zinc blende AlN with Lu on 41.7% of the cation sites (stress-free, one quasi-random Al28Lu20N48 cell) was studied in DFT-PBEsol (remark: not checked against measurements), where its energy relative to the wurtzite phase equals 99.1 meV per formula unit.

O migration by the interstitial mechanism in NiAl (Pm-3m) (under 1 bar each of H2O and H2, as if the solution stayed dilute and no compound formed) was studied in r2SCAN + harmonic transition-state theory (remark: not checked against measurements; rough, as the barrier is comparable to kT), where its log10 of the permeability in atoms/(m s) (100 °C) equals -4.1, its log10 of the permeability in atoms/(m s) (400 °C) equals 6.7 and its log10 of the permeability in atoms/(m s) (800 °C) equals 11.9.

hcp Ru (10-12)[1-210] symmetric tilt grain boundary containing Sc (solute at the most compressed Ru site of the GB, 1 atom per 0.69 nm²) was studied in DFT-r2SCAN (remark: this method missed its lab check), where its segregation energy from a substitutional site in bulk Ru (negative if bound) equals 0.02 eV.

Within DFT-PBEsol, wurtzite GaN alloyed with B at 4.17% of the cation sites ((0001)-oriented film at -2% biaxial strain, single Ga46B2N48 special quasirandom structure, monodomain) (remark: the same calculation in r2SCAN+rVV10 missed its lab check) is found to have a piezoelectric constant d33,f of a clamped film (along its normal) of 1.13 pm/V.

Within HSE06 on r2SCAN geometries, an O vacancy (charge +1; the missing O was bonded to 2 Ga and 1 Zn; nearest metals Ga at 1.8 Å, Zn at 2.2 Å, Ga at 2.3 Å, Zn at 3.1 Å and Ga at 3.1 Å) in a-InGaZnO (In:Ga:Zn = 1:3:6) (remark: not checked against measurements; a learned potential made the glass; it may ionize in a larger cell; this form is never the stable one in HSE06) is found to have a standard deviation of the whole ESR pattern from In, Ga and H hyperfine splittings of 111.3 mT, a standard deviation of the whole ESR pattern from In, Ga and H hyperfine splittings (without the nucleus that adds most) of 4.8 mT and a participation ratio of the spin (as a share of a cell of about 150 atoms) of 0.026.

substitutional W on the Ru site at the Σ5(310)[001] symmetric tilt grain boundary of CsCl-type RuAl (1.18 solute atoms/nm²) was studied in PBEsol + Landauer transport (remark: the same calculation in r2SCAN missed its lab check on pure metals' clean boundaries; may not be converged), where its specific resistance added to the clean boundary's equals -0.010 fΩ m², its specific resistance equals 2.24 fΩ m², its mean electron reflection probability equals 74.6 % and its Landauer conductance per area equals 0.3332 ×10¹⁵ S/m².

Within PBEsol ΔSCF on r2SCAN+rVV10 geometries, a Y atom (in Cl3H2HfO2Y; bonded to 2 O, and to 4 O of the surface) of the adsorbed product of the step Y-O-H* + HfCl4 → Y-O-HfCl3* + HCl (earlier: YCp3 binds at O-H and loses Cp as CpH, then H2O replaces the grafted group's Cp with OH, releasing CpH (twice)) on (101) face of alpha-cristobalite SiO2 carrying 4.9 hydroxyls per square nanometre as single silanols (adsorbate coverage of 0.61 per nm²) (remark: its lab check passed, but had no case like this; one OH had gained or lost an atom beforehand, which the equation doesn't show; its calibration, in a metal, may not carry over; the product may have lower forms; less sure for a transition metal in a compound) is found to have a core-level Y 3d5/2 binding energy (from the vacuum level of the adsorbate-free surface, calibrated to one measured line) of 163.30 eV.

Within HSE06 on r2SCAN geometries, a Ga atom (bonded to 4 O; 3.32 Å from the defect) at interstitial H (charge -1; as a hydroxyl; nearest metals In at 2.5 Å, In at 2.5 Å, In at 2.8 Å, Zn at 2.8 Å and In at 3.0 Å) in amorphous InGaZnO4 (cooled at 270 K/ps) (remark: such values missed their lab check; a learned potential made the glass; metals trap two of the electrons, and in HSE06 such forms are almost never as stable as charge +1) is found to have a quadrupole coupling C_Q of ⁷¹Ga of 12.7 MHz.

Within PBEsol ΔSCF on r2SCAN+rVV10 geometries, a Mo atom (bonded to 6 F, and to N of the surface) of intact adsorbed MoF6 on bare, unpassivated (100) TiN (adsorbate coverage of 0.86 per nm²) (remark: its lab check passed, but had no case like this; its calibration, in a metal, may not carry over; less sure for a transition metal in a compound) is found to have a core-level Mo 3d5/2 binding energy (from the Fermi level, calibrated to one measured line) of 230.08 eV.

Within r2SCAN+rVV10, a free-standing wurtzite (P6_3mc) GaN(11-20) slab with 10 cation layers (HF coverage of 1 per 29 Å² on each side) (remark: not checked against measurements) is found to have a surface energy (mean of both faces, relative to the crystal and free HF at 0 K) of 0.80 J/m2, an energy relative to the bulk wurtzite (P63mc) phase and free HF at 0 K of 141.9 meV per cation and an energy change from the bare film (per HF taken up, negative if favorable) of -2.495 eV.

B–O scission in [BF2(OH)-OH]⁻(aq) by HF(aq) (3 additional explicit waters, etchant concentration 1 mol/L, direct mechanism with no adduct formation, alternative to the lowest-energy path located) was studied in LC-ωPBE-D3(BJ)/SMD//B3LYP-D4 (remark: this method missed its lab check), where its Gibbs energy barrier at 25 °C (largest rise from the reactants or any minimum reached first) equals 79.9 kJ/mol.

Within LDA on r2SCAN+rVV10 geometries, a (Sc_Al)₂ complex at the 180° domain wall lying in the (10-10) plane of wurtzite AlN (zigzag inversion domain boundary (IDB*), charge state q = 0, defect at fractional coordinates (0.333, 0.667, 0) and (-0.333, 0.333, -0.5) of the non-polar parent cell, one defect per 93 Å² of wall, planar wall motion) (remark: not checked against measurements) is found to have a highest overall climb for the wall to pass the defect (easier direction) of 3.151 eV, a highest overall climb for the wall to pass the defect (harder direction) of 3.190 eV and a barrier for the same area of wall without the defect of 2.976 eV.

Within ωB97X-D3(BJ), the product complex in the Zr(SiH3)F3 + SiH3F silylation channel of the gas-phase ZrF4 + Si2H6 reaction (multiplicity = 1) is found to have a Zr-F distance (bond that the reaction breaks) of 2.38 Å, a Zr-F Mayer bond order (bond that the reaction breaks) of 0.17, a Si-Si distance (bond that the reaction breaks) of 3.80 Å, a Si-Si Mayer bond order (bond that the reaction breaks) of 0.00, a Zr-Si distance (bond that the reaction forms) of 2.74 Å and a Zr-Si Mayer bond order (bond that the reaction forms) of 0.90.

Within r2SCAN with HSE06 band edges, chromium in an interstitial position in ferroelectric LN (R3c) (remark: a lower state may be missing; a further charge may be stable) is found to have a lowest stable charge of 1 e.

Within ωB97M-V//ωB97X-D3(BJ), the gas-phase ion-pair formation e⁻ + InMe2Ph → InMePh⁺ + CH3⁻ + e⁻ (remark: not checked against measurements) is found to have a thermochemical threshold energy at 0 K of 8.51 eV.

Within r2SCAN+rVV10//rev-vdW-DF2, H transfer from adsorbed cyclo[CH(SiH3)CHCHCHCH] to the Si-terminated RhSi(011) surface (MnP type, indexed with b < a < c) to form adsorbed cyclo[CH(SiH2)CHCHCHCH] (remark: the same calculation in rev-vdW-DF2 missed its lab check; a pose with a barely broken bond is lower; the barrier may be too low, as DFT didn't follow the whole path; it probably has a faster way to split) is found to have an activation barrier from the adsorbed reactant of 0.11 eV.

Within HSE06 on r2SCAN geometries, a Ga atom (bonded to 4 O; to 5 O without the defect; 2.30 Å from the defect) at an O vacancy holding one H (charge +1; as H on metal; the missing O was bonded to 4 Ga; nearest metals Ga at 1.8 Å, Ga at 2.1 Å, Ga at 2.2 Å, Ga at 2.3 Å and Ga at 3.4 Å) in amorphous Ga2O3 (remark: such values missed their lab check; a learned potential made the glass) is found to have a quadrupole coupling C_Q of ⁷¹Ga of -17.5 MHz.

Cu on Si's site in zinc-blende GeSi (F-43m) was studied in DFT-HSE06 (remark: a lower state may be missing; this method missed its lab check on levels), where its emission width at 300 K (electron capture at charge 0) equals 0.22 eV.

Within rev-vdW-DF2//r2SCAN+rVV10, (cyclopentadienyl)tris(dimethylamido)hafnium adsorbed on a full inhibitor layer of isopropanol (bound by iPrOH + OH* → C3H7O* + H2O; 5.0 per nm²), less one molecule per cell, on amorphous HfO2 with 6.7×10¹⁴ OH/cm² (1.19 nm² supercell) (remark: not checked against measurements; one patch of a glass that a learned potential made) is found to have a molecular adsorption energy (negative if bound) of -0.63 eV.

Within r2SCAN+rVV10, tetragonal HfO2:Ti (P42/nmc, Ti at 12.5% of cations) (coherent with the (001) plane of the polar phase at -2% biaxial strain, in its own most stable orientation, one SQS supercell (Hf28Ti4O64)) (remark: not checked against measurements; the tetragonal cell is distorted, and is tetragonal only on average) is found to have a mean optical permittivity of 4.88.

Within HSE06-D3(BJ)//r2SCAN+rVV10 with a ωB97M-V cluster correction, the reaction Ge2H6(g) → GeH3* + GeH3* (dissociative adsorption) at two bonded surface atoms (bare Si and bare Si) on H/Si(110) surface, H-covered everywhere but the reaction site (1.25 nm² surface cell) (remark: r2SCAN+rVV10 missed its lab check on barriers) is found to have an activation barrier (from the adsorbed state) of 0.62 eV, a transition-state energy (relative to the separated reactants) of 0.03 eV and an overall barrier (largest rise from any state to a later one) of 0.62 eV.

C randomly substituted for N in ditungsten nitride (I41/amd) (concentration 9% on the nitrogen sublattice, 3.1 per 100 sites overall) was studied in LDA on PBEsol geometries, where its density of states at the Fermi level equals 0.55 states/(eV atom).

(Na, In)-codoped w-ZnO with Na on 8.33% and In on 8.33% of cation sites (zero stress, one Zn40Na4In4O48 special quasirandom structure (SQS), single-domain) was studied in DFT-PBEsol (remark: the same calculation in r2SCAN+rVV10 missed its lab check; the gap is narrow, which makes responses unsure), where its piezoelectric constant d33 equals 16.1 pm/V, its piezoelectric constant d31 equals -7.6 pm/V, its piezoelectric constant d15 equals -14.6 pm/V and its piezoelectric constant d33,f of a clamped film (along c) equals 7.60 pm/V.

the gas-phase dissociative ionization e⁻ + ZnF(OH) → Zn(OH) + F⁺ + 2 e⁻ was studied in B2GP-PLYP-D3(BJ)//ωB97X-D3(BJ) (remark: not checked against measurements), where its thermochemical threshold energy at 0 K equals 22.59 eV.